At the MACE-MPA-0 (machine-learned potential) level, Pt<sub>5</sub>NiGe<sub>3</sub>Si [Amm2] (ε_[100] = -2%, uniaxial) shows a strain-induced change in total energy of 4.214 meV per atom and a stress along the uniaxial loading direction (positive for tension) of -4.330 GPa.
According to PET-OMAD-S (machine-learned potential), ordered Zr<sub>0.5</sub>Ti<sub>0.5</sub>O<sub>2</sub> [I-4m2] (ε_[110] = -1.2%, uniaxial) has a strain-induced change in total energy of 0.731 meV per atom and a stress along the uniaxial loading direction (positive for tension) of -1.538 GPa.
At the PET-MAD-S 1.6 (machine-learned potential) level, alpha-Zr [P63/mmc] (-3.6% biaxial strain in the (0001) plane) shows a strain-induced change in total energy of 32.69 meV per atom and a mean in-plane stress σ<sub>∥</sub> (positive = tensile) of -6.147 GPa.
At the r²SCAN+rVV10 level, Se2S [C2] (-2% biaxial strain in the (001) plane) shows a strain-induced change in total energy of 1.695 meV per atom and a mean in-plane stress σ<sub>∥</sub> (positive = tensile) of -0.441 GPa.